DFT results

* Cu2GeHgSe3Te (110) in Cm, terminated by Hg over Te and, on the other side, terminated by Se over Cu: r2SCAN+rVV10 average surface formation energy 0.58 J/m2, mean tensile surface stress τ (in-plane average) 0.9 N/m